Calculated properties

Formula	Symmetry	Method	Remark	Surface energy σ [J/m²]
Al4GeC4(010) surface	Pnnm	DFT (r2SCAN)	may be polar	1.7
CuBS2(100) surface	P4_12_12	r2SCAN+rVV10	-	0.3